{"compound": "CoIrNb2Pb2", "space_group": "P-4m2", "method": "LDA (VWN)", "remark": "doubtful: it includes the strain energy of another functional's geometry", "ΔH_mix relative to NbIrPb (F-43m) and NbCoPb (F-43m) [meV atom⁻¹]": 16.17}
{"compound": "Co3IrNb4Pb4", "space_group": "P-43m", "method": "LDA (VWN)", "remark": "doubtful: it includes the strain energy of another functional's geometry", "ΔH_mix relative to NbIrPb (F-43m) and NbCoPb (F-43m) [meV atom⁻¹]": 15.49}